Computed values

## BaNi3Au2 (P6/mmm)
DFT-r2SCAN results
σ_abs/V for a small spherical nanoparticle in water at λ = 400–700 nm: 18 μm²/μm³
σ_abs/V for a small spherical nanoparticle in water at λ = 700–1350 nm: 5.4 μm²/μm³

## PdSe2 (Cmce)
r²SCAN+rVV10 results
σ_abs/V for a small spherical nanoparticle in water at λ = 400–700 nm: 14 μm²/μm³
σ_abs/V for a small spherical nanoparticle in water at λ = 700–1350 nm: 3.8 μm²/μm³